{"formula": "Ir2Zn2Sb", "sg": "Pcca", "xc": "r2SCAN", "formation energy from the elements [eV per atom]": -0.13}
{"formula": "BaV2WO6", "sg": "Amm2", "xc": "G0W0@r2SCAN (with r2SCAN's spin-orbit coupling added)", "calculated smallest direct gap from G0W0 with spin-orbit coupling [eV]": 1.47, "calculated direct QP gap minus fundamental QP gap (G_0W_0, SOC included) [eV]": 0.00}